First-principles data

SrZn3Al4 (space group P4/mmm) was studied in r2SCAN+SOC, where its near-Fermi-level density of states (DOS, window half-width ≈ 0.2 eV) equals 0.279 states/eV per atom.
MgB (space group R-3m) was studied in DFT-PBEsol, where its near-Fermi-level density of states (DOS, window half-width ≈ 0.2 eV) equals 0.231 states/eV per atom, its average v_F equals 7.053 10⁵ m/s, its shear modulus (VRH average) equals 61.78 GPa, its polycrystalline Young's modulus (Hill) equals 152.0 GPa, its elastic tensor component C11 equals 282.2 GPa and its elastic tensor component C12 equals 32.88 GPa.